With r2SCAN, we obtain for Ca4Bi6O13 (Amm2) an ε(0) of 28.8.
Calculations on Mn3PtO8 (R-3m) (at 600 K) with r2SCAN+U+rVV10 yield a median group velocity of heat-carrying phonons along the direction of lowest thermal conductivity of 1.5 km/s and a median phonon scattering time for heat-carrying modes in the direction of poorest heat conduction of 21 ps.
Calculations on ordered Sr0.2Ca0.8O (C2/m, no. 12) (temperature: 300 K) with r2SCAN yield a percentage ratio of third-order to harmonic forces under classical thermal sampling of 14, a 100 × τ_4ph⁻¹/τ_total⁻¹ for heat-carrying modes of 8 and a Wigner coherence term as a percentage of total κ_L of 5.
With r2SCAN+U, we obtain for CaCrF4 (I4/mcm, no. 140) (temperature: 600 K) a percentage ratio of third-order to harmonic forces under classical thermal sampling of 29, a 100 × τ_4ph⁻¹/τ_total⁻¹ for heat-carrying modes of 17 and a Wigner coherence term as a percentage of total κ_L of 24.